Computed values

We ran HSE06 on Ge2Bi2S5 (P-3m1) and found that its calculated band gap is 1.05 eV.
When MgLa2ZrO6 (R-3) (biaxial ε∥ = +0.5%, (0001) plane) is calculated with M06-HF, the calculated band gap is 13.21 eV.
When Ge2H12B2N2 (P2_1/c) (pressure: 4 GPa) is calculated with evGW0@PBEsol, the calculated band gap is 5.47 eV.
We ran HSE06+D3 on C4H7N3S2 (P21/c) (remark: doubtful: the cells may differ in a second way, such as a distortion that only some of them made, so their differences needn't come from the stated change) and found that its calculated band gap is 2.65 eV.
When NbAu2 (P6/mmm) (under biaxial strain of +3% in the (0001) plane, other dimensions fixed) is calculated with r2SCAN, the calculated band gap is 0.00 eV.
When aluminum telluride (I4_1md) (+2.4% strain applied along the [110] axis) is calculated with revPBE0, the calculated band gap is 3.14 eV. In the lab, unstrained Al2Te3 (phase not stated) shows a band gap of 2.5 eV.
We ran HSE06 on BaPbSnO4 (Cmc21) and found that its calculated band gap is 4.08 eV.
We ran HSE06 on HgSnBi2 (Fm-3m) (lattice fixed to that of CdSnBi2) and found that its calculated band gap is 0.00 eV.
We ran HSE06 on Ba5SrTi4O14 (Amm2) (+1% uniaxial strain along [001], other dimensions held) and found that its calculated band gap is 3.36 eV.
When Pb3SiSe (Imma) (lattice fixed to that of Ba3SiSe) is calculated with r2SCAN, the calculated band gap is 0.00 eV.
We ran HSE03 on Li5HCl4 (I4/mmm) and found that its calculated band gap is 5.64 eV.
We ran HSE12s on Li2CdSiTe4 (I-42m) and found that its calculated band gap is 2.12 eV.
When Ag2Sb2MnS6 (C2/m) is calculated with r2SCAN, the calculated band gap is 0.00 eV.
When La4InSnGe4 (P4/m) is calculated with optPBE-vdW, the calculated band gap is 0.00 eV.
We ran evGW0@r2SCAN on GaBN2 (P-4m2) and found that its calculated band gap is 4.49 eV.
When Tl2SeCl4Br2 (I4/mmm) is calculated with r2SCAN, the calculated band gap is 2.22 eV.